{"formula": "Mg14SiBi", "sg": "Amm2, no. 38", "xc": "DFT (PBE)", "lattice constant a [Å]": 10.22, "lattice constant b [Å]": 6.487, "lattice constant c [Å]": 10.97, "density [g/cm³]": 2.636, "mean distance to the nearest neighbour [Å]": 3.100}
{"formula": "CuBiTe2", "sg": "P-4m2, no. 115", "xc": "SevenNet-0 (machine-learned potential)", "elastic constant C44 [GPa]": 2.55, "Poisson's ratio (Hill average)": 0.446, "longitudinal speed of sound in a polycrystal [km/s]": 2.682, "transverse speed of sound in a polycrystal [km/s]": 0.836, "elastic Debye temperature [K]": 87.18}
{"formula": "Sr3ZrTi2O9", "sg": "P-3m1, no. 164", "xc": "DFT (LDA)", "electron effective mass [m_e]": 0.55}
{"formula": "In6AlAs7", "sg": "I-4m2", "case": "-4.5% uniaxial strain along [110]", "xc": "SevenNet-0 (machine-learned potential)", "energy relative to the unstrained cell [meV/atom]": 6.923, "uniaxial stress, positive in tension [GPa]": -1.553}
{"formula": "AgInSTe", "sg": "I2_12_12_1, no. 24", "case": "uniaxially strained by -0.75% along [010]", "xc": "DFT (PBEsol)", "volume [Å³/atom]": 28.0}
{"formula": "ordered ZnSe0.5Te0.5", "sg": "P3m1, no. 156", "case": "(0001) plane strained biaxially by +3%", "xc": "DFT (PBEsol)", "lowest optical phonon at the zone centre (negative if imaginary) [cm⁻¹]": 44.57}
{"formula": "V7BiO12", "sg": "Cm, no. 8", "xc": "PBE+U", "formation energy [eV/atom]": -2.33}
{"formula": "B2NAs", "sg": "Cm", "xc": "GFN1-xTB (tight binding)", "density of states within about 0.2 eV of the Fermi level [states/eV per atom]": 0.249, "mean Fermi velocity [10⁵ m/s]": 3.333}
{"formula": "In2GaAlS6", "sg": "P-6m2, no. 187", "case": "under 0.5 GPa pressure", "xc": "DFT (PBE)", "volume [Å³/atom]": 21.3}
{"formula": "GeSb2SeTe3", "sg": "Cm, no. 8", "case": "(010) plane strained biaxially by -3%", "xc": "DFT (LDA)", "energy relative to the unstrained cell [meV/atom]": 14.74, "mean in-plane stress, positive in tension [GPa]": -2.881}
{"formula": "Pb2SeCTe5", "sg": "P3m1, no. 156", "case": "lattice fixed to that of Ge2SeCTe5", "xc": "rVV10", "mean distance to the nearest neighbour [Å]": 2.867, "mean distance from the Pb site to its first shell of neighbours [Å]": 3.124}
{"formula": "Sc2Ge2Te5", "sg": "P-3m1", "case": "-4.5% uniaxial strain along [1-100]", "xc": "rev-vdW-DF2", "mean transverse strain [%]": 1.184}
{"formula": "Li2BiSbO6", "sg": "P4/m, no. 83", "xc": "PET-OMat-S (machine-learned potential)", "lowest optical phonon at the zone centre (negative if imaginary) [cm⁻¹]": -220.7}
{"formula": "cubic spinel Ge3N4", "xc": "PET-OMAD-S (machine-learned potential)", "shear modulus (Hill average) [GPa]": 157.1, "Young's modulus (Hill average) [GPa]": 380.3, "elastic constant C11 [GPa]": 358.6, "elastic constant C12 [GPa]": 149.0, "elastic constant C44 [GPa]": 206.0, "observed": "shear modulus 141 GPa (γ, spinel, nanoindentation)"}
{"formula": "Ag3Cu3Sn2", "sg": "Pm, no. 6", "case": "shear strain of +1.5% between the [010] and [100] directions", "xc": "DFT (PBEsol)", "density of states within about 0.2 eV of the Fermi level [states/eV per atom]": 0.288, "energy relative to the unstrained cell [meV/atom]": 0.435, "shear stress [GPa]": 0.580}
{"formula": "SnPtS4", "sg": "P2/m, no. 10", "case": "(001) plane strained biaxially by -0.75%", "xc": "HSE06@PBE", "calculated band gap [eV]": 1.24}